HSE06 hybrid DFT run on PtCoIr2 (R3m) (remark: doubtful: it includes the strain energy of another functional's geometry) finished: formation energy = -0.09 eV atom⁻¹
PET-OMat-S (machine-learned potential) run on Zr8SnSi3Ge4 (Cm) finished: formation energy = -0.78 eV atom⁻¹
PET-OMat-S (machine-learned potential) run on ZrBa2Li2S5 (C2/m) finished: formation energy = -1.75 eV atom⁻¹
r2SCAN+rVV10 run on Ga2In4Te3Se3 (Cm) finished: formation energy = -0.51 eV atom⁻¹
DFT-LDA run on In6P4SbAs (C222) (remark: doubtful: it includes the strain energy of another functional's geometry) finished: formation energy = -0.17 eV atom⁻¹
r2SCAN meta-GGA run on Ni2Co2Hf4Si5Ge3 (Cm) finished: formation energy = -0.48 eV atom⁻¹
r2SCAN meta-GGA run on VAg2BaSe4 (I222) (remark: doubtful: it includes the strain energy of another functional's geometry) finished: formation energy = -0.94 eV atom⁻¹
r2SCAN meta-GGA run on Li3SbNi2O6 (C2/m) finished: formation energy = -1.76 eV atom⁻¹
MACE-MPA-0 (machine-learned potential) run on Mn2ScC2 (Fddd) finished: formation energy = -0.38 eV atom⁻¹
GGA-PBEsol run on Au2ScSi (Cmcm) finished: formation energy = -0.65 eV atom⁻¹
r2SCAN+SOC run on Au4Cu2Li2Zn (C2/m) finished: formation energy = -0.29 eV atom⁻¹
HSE06 hybrid DFT run on AgPdYMg (F-43m) (remark: doubtful: it includes the strain energy of another functional's geometry) finished: formation energy = -0.60 eV atom⁻¹
vdW-DF-cx run on Ni2Cu2ScLa (P-3m1) (remark: doubtful: it includes the strain energy of another functional's geometry) finished: formation energy = -0.24 eV atom⁻¹
PET-MAD-S 1.6 (machine-learned potential) run on In2Al2PSb3 (Cm) finished: formation energy = -0.28 eV atom⁻¹
PET-OMAD-S (machine-learned potential) run on InTa2Se2S2 (Imm2) finished: formation energy = -0.92 eV atom⁻¹
GGA-PBEsol run on Hg2ZnCdSe3Te (Cm) finished: formation energy = -0.35 eV atom⁻¹